Calculated properties

CaMgFeH<sub>6</sub> (space group F-43m), +1.5% equibiaxial strain in (110) / GGA-PBEsol / lowest optical-branch frequency at the BZ center (negative for an imaginary mode) 165.1 1/cm
Al2AsP (space group P-4m2), +3% uniaxial strain along [001], other dimensions held / PBE+D3(BJ) / lowest optical-branch frequency at the BZ center (negative for an imaginary mode) 120.6 1/cm / average high-frequency dielectric constant 8.811
hcp Au (space group P63/mmc), +1% biaxial strain in the (11-20) plane, other dimensions held / optB88-vdW / lowest optical-branch frequency at the BZ center (negative for an imaginary mode) 40.38 1/cm
CaMgZn<sub>4</sub>As<sub>4</sub> (space group P2/m), [100]–[010] shear strain: +2.25% / PET-MAD-S 1.6+D3(BJ) (machine-learned potential) / lowest optical-branch frequency at the BZ center (negative for an imaginary mode) 64.55 1/cm
PbSiGe<sub>2</sub> (space group R3m) / PET-MAD-S 1.6 (machine-learned potential) / lowest optical-branch frequency at the BZ center (negative for an imaginary mode) 48.34 1/cm
MgPbSSe (space group R3m) / GGA-PBEsol / lowest optical-branch frequency at the BZ center (negative for an imaginary mode) 78.91 1/cm
NiAs-type AlP, under biaxial strain of +1% in the (0001) plane, other dimensions fixed / GFN1-xTB (tight binding) / lowest optical-branch frequency at the BZ center (negative for an imaginary mode) 132.8 1/cm
Li<sub>2</sub>CdPb (space group Fm-3m) / revPBE / lowest optical-branch frequency at the BZ center (negative for an imaginary mode) 64.71 1/cm